## phenacite-type lithium molybdate, (011̄2) surface
r2SCAN results
surface energy: 0.50 J/m2